| crystal | symmetry | method | ⟨d⟩ from the Ca site to its 4 NNs [Å] |
|---|---|---|---|
| CaZn₂O₃ | C2 | PBEsol | 2.219 |
| CaZn₅O₆ | Cm | PBE | 2.200 |
| CaZn₃O₄ | Pm | PBE | 2.211 |